Simulation summary

Mg3AsCl3 in Pm-3m, no. 221 by LDA => mean electron effective mass 0.32 electron masses
Sr2MnO3 in C2/m, no. 12 by CHGNet 0.3.0 (machine-learned potential) (remark: doubtful: it relaxed to a cell whose proportions differ from the given one's by over 8%) => highest zone-centre vibration of the computed cell 584.2 cm⁻¹
InAl2GaAsBi3 in Pm, at 2 GPa by r2SCAN (remark: without LO-TO splitting) => highest zone-center phonon frequency 325 cm⁻¹
KLi2BiS4 in I-42m by AK13 => mean electronic relative permittivity 4.144, long-wavelength refractive index (mean over directions) 2.036
CaZrN2 in R-3m, no. 166, at 8 GPa by SevenNet-0 (machine-learned potential) => lowest optical phonon at the zone centre (negative if imaginary) 139.3 cm⁻¹
In2C3N6 in C2/m, -1.5% uniaxial strain along [100] by HSE06 (remark: without LO-TO splitting) => highest zone-center phonon frequency 2178 cm⁻¹
HgPbS2 in P-4m2, at 1 GPa by LDA => volume 28.2 Å³ per atom
thallium phosphide in I4/m, no. 87, at 1 GPa by PBEsol => density of states within about 0.2 eV of the Fermi level 0.317 states/eV per atom
Ru2CuAl in Fm-3m by PBEsol+SOC => density of states within about 0.2 eV of the Fermi level 1.186 states/eV per atom
BaPb3Ga4O10 in P1, no. 1 by r2SCAN => theoretical band gap 2.97 eV
Sc2RuPd in P4/mmm, no. 123 by PET-OMat-S (machine-learned potential) => bulk modulus 120 GPa
ordered Hf0.5Zr0.5V5 in C2/m, no. 12, +0.8% biaxial strain in the (001) plane by PBEsol => volume 14.4 Å³ per atom
Pd5Pt in P4/mmm, no. 123 by r2SCAN => elastic constant C33 224.5 GPa, elastic constant C44 64.70 GPa, Poisson's ratio (Hill average) 0.398, longitudinal speed of sound in a polycrystal 4.365 km/s, transverse speed of sound in a polycrystal 1.797 km/s, elastic Debye temperature 245.7 K
BaAg3Ga in I4mm by r2SCAN+SOC => density of states within about 0.2 eV of the Fermi level 0.471 states/eV per atom
CsKAuAs in P21/m, at 2 GPa by PBEsol => theoretical smallest direct gap 0.807 eV
Cu2VS4 in P-42m, +2.4% biaxial strain in the (001) plane, other dimensions held by rVV10 (remark: without LO-TO splitting) => highest zone-center phonon frequency 437 cm⁻¹
w-BN in P63mc, -4.5% uniaxial strain along [11-20], other dimensions held by GW (G₀W₀@PBEsol) => theoretical band gap 6.29 eV [experimental value: unstrained BN (hexagonal, P63/mmc): band gap 5.9 eV (direct)]
GaBiTeSe in Cm, no. 8 by r2SCAN (remark: doubtful) => hole mass (harmonic mean over directions) 0.080 m_e
HfZr2S2Se4 in P3m1, -0.75% biaxial strain in the (0001) plane by r2SCAN+D3(BJ) => volume 24.2 Å³ per atom
WMoRhCu in Pmmm, no. 47, on the lattice of WMoRhPt by r2SCAN => density of states within about 0.2 eV of the Fermi level 0.951 states/eV per atom, mean Fermi velocity 3.607 10⁵ m/s, Drude plasma energy (mean over directions) 5.813 eV, resistivity times mean free path, ρλ (mean over directions) 6.978 10⁻¹⁶ Ω m²
Zr4GaN2S in P-6m2, no. 187 by LDA => density of states within about 0.2 eV of the Fermi level 0.377 states/eV per atom
Sn2PbSi5 in Cm, no. 8 by HSE06 => formation energy 0.20 eV per atom
In3Al4P4As3 in R3m, no. 160, at 4 GPa by PBEsol (remark: without LO-TO splitting) => highest zone-center phonon frequency 467 cm⁻¹
WPtNi in I4mm, no. 107 by r2SCAN => resistivity times mean free path, ρλ (in the basal plane) 6.468 10⁻¹⁶ Ω m², resistivity times mean free path, ρλ (along c) 9.753 10⁻¹⁶ Ω m²
Sr2WMoO8 in I-4, no. 82 by PBEsol => volume 14.4 Å³ per atom
LiZn2GaMg in I-4m2, no. 119 by PET-MAD-S 1.6 (machine-learned potential) => volume 18.6 Å³ per atom
VNIBr3 in P-1 by r2SCAN+D3(BJ) (remark: doubtful: it relaxed to a cell whose proportions differ from the given one's by over 8%) => bulk modulus 14 GPa
ordered ZnTe0.5S0.5 in Pmc21, no. 26 by OFR2 => theoretical band gap 1.30 eV [experimental value: ZnTe0.5S0.5 (alloy): band gap 2.36 eV]
LaTi3 in P-6m2, no. 187 by SevenNet-l3i5 (machine-learned potential) => bulk modulus 87 GPa
Na2Sc2S3Te in C2, no. 5 by r2SCAN (remark: doubtful: it relaxed to a cell whose proportions differ from the given one's by over 8%) => formation energy -1.66 eV per atom
Hg2Zn2SeTe3 in P-4m2, no. 115 by vdW-DF => formation energy -0.37 eV per atom
Sr2CrNbO6 in C2/m, no. 12 by r2SCAN (remark: not the ground state; doubtful) => hole mass (harmonic mean over directions) 2.943 m_e